Calculated properties

Q: What does HSE06 give for oxygen vacancy near the a-HfO2/a-In2O3 interface (0.7 Å into the amorphous HfO2 from interface 2, at a site bonded to 2 Hf + 2 In) (remark: one site in one model)?
A: The total spin magnetisation in charge state +2 is 0.00 μB and the d_min(Hf-In) across the vacancy, q = +2 is 3.55 Å.

Task: estimate the HSE06 result for V_O with 2 La replacing 2 adjacent Hf near the a-HfO2/a-InGaZn4O7 interface (0.2 Å into the amorphous HfO2 from interface 1) (remark: one site in one model).
Answer: total spin magnetisation in charge state +2 0.00 μB

Q: What does HSE06 give for a near-interface H interstitial at coherently strained Al0.25Ga0.75N on GaN(0001) (2.7 Å into the GaN from interface 1, the Ga face, (0001), of GaN against Al0.25Ga0.75N, bonded to 1 Ga + 1 N at charge +1, bonded to 3 Ga at charge -1) (remark: one site in one model)?
A: The total spin magnetisation in charge state 0 is 1 μB, the Q(H) from IAO analysis, charge state 0 is 0.05 e and the maximum on-site spin moment from Hirshfeld partitioning, on H, charge state 0 is 0.36 μB.

Q: What does HSE06 give for the nitrogen dangling bond (two silicon neighbors) with added hydrogen close to the interface between Si2N2O and (001) silicon (3.2 Å into the amorphous Si2N2O from interface 2) (remark: one site in one model)?
A: The total spin magnetisation in charge state 0 is 0.00 μB.

Task: estimate the HSE06 result for an adatom of O on free-standing monolayer SnSe (puckered) (remark: the same atoms are lower as another defect; such sites, shapes and spins missed their lab check).
Answer: M_tot (spin only, q = +2) 0.0 μB, separation between the O atom and its closest neighbour, Sn, for q = +2 1.93 Å, perpendicular height of the O atom above the sheet's outermost atomic plane for q = +2 0.17 Å, O Bader charge, charge state +2 -1.28 e, M_tot (spin only, q = 0) 0.0 μB and separation between the O atom and its closest neighbour, Sn, for q = 0 1.92 Å

Task: estimate the HSE06 result for oxygen-vacancy–nitrogen complex near the interface of an amorphous Al2O3 film on amorphous InGaZnO4 (1.6 Å into the amorphous InGaZnO4 from interface 2) (remark: one site in one model).
Answer: total spin magnetisation in charge state +4 1 μB, minimum bond length at the N atom (N–O bond), charge state +4 1.131 Å, Q(N) from IAO analysis, charge state +4 -0.01 e and maximum on-site spin moment from Hirshfeld partitioning, on N, charge state +4 0.44 μB

Q: What does HSE06 give for a near-interface N vacancy in SiO2/Si3N4 (0.3 Å into the amorphous Si3N4 from interface 2, at a site bonded to 3 Si) (remark: one site in one model)?
A: The total spin magnetisation in charge state -1 is 0.00 μB and the shortest distance between Si atoms on opposite sides of the vacancy, charge state -1 is 2.30 Å.

Q: What does HSE06 give for model 2 of an O vacancy with added 2 H near the a-SiO2/a-InGaZnO4 interface (0.4 Å into the amorphous SiO2 from interface 1) (remark: one site in one model; the passivant doesn't stay bonded at the defect; its depth differs with its charge)?
A: The total spin magnetisation in charge state +4 is 0.00 μB.

Task: estimate the HSE06 result for interstitial H near the interface of SiO2 on the polar faces of 4H-SiC (2.4 Å into the 4H-SiC from interface 2, the C face, (000-1), of 4H-SiC against SiO2, bonded to 1 C + 1 Si at charge +1, bonded to 1 C at charge -1) (remark: one site in one model).
Answer: total spin magnetisation in charge state 0 1 μB, minimum bond length at the H atom (H–C bond), charge state 0 1.08 Å, Q(H) from IAO analysis, charge state 0 0.16 e and maximum on-site spin moment from Hirshfeld partitioning, on C, charge state 0 0.59 μB

Task: estimate the HSE06 result for Pd adatom on free-standing monolayer InSe (remark: such sites, shapes and spins missed their lab check).
Answer: M_tot (spin only, q = +1) 1 μB, separation between the Pd atom and its closest neighbour, Se, for q = +1 2.35 Å, perpendicular height of the Pd atom above the sheet's outermost atomic plane for q = +1 0.09 Å, Pd Bader charge, charge state +1 -0.08 e, M_tot (spin only, q = 0) 0.0 μB and separation between the Pd atom and its closest neighbour, Se, for q = 0 2.54 Å

Q: What does HSE06 give for oxygen vacancy near the a-HfO2/a-InGaZnO4 interface (3.3 Å into the amorphous HfO2 from interface 2, at a site bonded to 4 Hf) (remark: one site in one model)?
A: The total spin magnetisation in charge state +2 is 0.00 μB and the shortest distance between Hf atoms on opposite sides of the vacancy, charge state +2 is 3.58 Å.

Task: estimate the HSE06 result for the Ti adatom defect in free-standing monolayer WSe2 (2H phase) (remark: the same atoms are lower as another defect; such sites, shapes and spins missed their lab check).
Answer: M_tot (spin only, q = -1) 5 μB, separation between the Ti atom and its closest neighbour, Se, for q = -1 2.63 Å, perpendicular height of the Ti atom above the sheet's outermost atomic plane for q = -1 1.78 Å and Ti Bader charge, charge state -1 0.62 e

Q: What does HSE06-D3(BJ) on r2SCAN+rVV10 geometries give for one Si atom on free-standing monolayer h-BN with a single N vacancy (the relaxed defect's two sides differ, and one is called the upper, where it lands from above)?
A: The M_tot (spin) is 1 μB and the calculated occupied–unoccupied gap at the Brillouin-zone centre (71-atom periodic sheet) is 2.27 eV.

Q: What does HSE06 give for a Si vacancy near the interface of HfO2/SiO2 on Si0.75Ge0.25(001) strained to Si (7.3 Å into the Si0.75Ge0.25 from interface 1, the upper (001) face of Si0.75Ge0.25 against SiO2, at a site bonded to 2 Ge + 2 Si) (remark: one site in one model)?
A: The total spin magnetisation in charge state +1 is 1 μB, the shortest distance between Ge atoms on opposite sides of the vacancy, charge state +1 is 3.16 Å and the maximum on-site spin moment from Hirshfeld partitioning, on Si, charge state +1 is 0.48 μB.

Task: estimate the HSE06 result for near-interfacial O_i defect in an a-HfO2/a-SiO2 stack (1.8 Å into the amorphous HfO2 from interface 2, bonded to 4 Hf at charge +2, bonded to 2 Hf + 1 Si at charge -2) (remark: one site in one model; the defect moves or rebonds away from this site).
Answer: total spin magnetisation in charge state +1 1 μB, minimum bond length at the O atom (O–Hf bond), charge state +1 2.119 Å, Q(O) from IAO analysis, charge state +1 -0.85 e and maximum on-site spin moment from Hirshfeld partitioning, on O, charge state +1 0.52 μB

Q: What does HSE06 give for an H interstitial defect near the Al2O3–GaN(0001) interface (0.6 Å into the amorphous Al2O3 from interface 1, the Ga face, (0001), of GaN against Al2O3, bonded to 1 O at charge +1, bonded to 1 Al at charge -1) (remark: one site in one model)?
A: The total spin magnetisation in charge state 0 is 1 μB, the Q(H) from IAO analysis, charge state 0 is 0.05 e and the maximum on-site spin moment from Hirshfeld partitioning, on H, charge state 0 is 0.39 μB.